Within r2SCAN+U shifted to the HSE06 gap, TaWO5 in C2/c is found to have a computed absorption edge offset above Eg of 1.40 eV, a direct-transition absorption onset at α = 10 × 10⁴ cm⁻¹ of 3.21 eV, an α at 589 nm (direct transitions only) of 0.88 per μm and a η_max of an ideal 0.5 μm thick solar cell (direct transitions only) of 13.1 %.

Within r2SCAN + spin-orbit coupling, Li₄NiPdO₆ in C2 is found to have a valence-band spin splitting Δv of 9 meV, a valence-band spin-splitting coefficient α of 0.10 eV Å and a magnitude of the conduction-band spin splitting of 13 meV.

Within r2SCAN, Tl₂Ag₂PdO₆ in C2/m is found to have an effective mass of holes at an angle of 4° to [101] of 1.6 m0, an effective mass of holes in the b direction of 2.2 m0 and a [101̄] hole mass of 4.5 m0.

ScCuAl in P-62m was studied in r2SCAN, where its elastic constant C11 equals 183 GPa, its elastic constant C12 equals 43.7 GPa, its elastic constant C13 equals 96.9 GPa, its elastic constant C33 equals 109 GPa and its elastic constant C44 equals 95.6 GPa.

WRh₂Pt in I4/mmm was studied in r2SCAN, where its real dielectric function ε1(633 nm) equals 13 and its imaginary part of the dielectric constant at a wavelength of 633 nm equals 39.

Within r2SCAN, BaCrN2 in Cmce is found to have a Ba 5p orbital occupancy per atom of 5.9, a centre of gravity of the occupied Ba 5p states with respect to the Fermi energy of -13.87 eV, a Cr 3d orbital occupancy per atom of 4.4, a centre of gravity of the occupied Cr 3d states with respect to the Fermi energy of -3.66 eV, a N 2p orbital occupancy per atom of 4.2 and a centre of gravity of the occupied N 2p states with respect to the Fermi energy of -4.29 eV.

Within r2SCAN, SrYAgSeS₂ in Cmcm is found to have a distance between the nearest silver and sulfur atoms of 2.49 Å, a distance between the nearest silver and selenium atoms of 2.62 Å, a distance between the nearest yttrium and sulfur atoms of 2.79 Å and a distance between the nearest strontium and selenium atoms of 3.06 Å.

Rb₂TlAs in P2₁/m was studied in r2SCAN+rVV10, where its volume per atom equals 38.6 A^3/atom.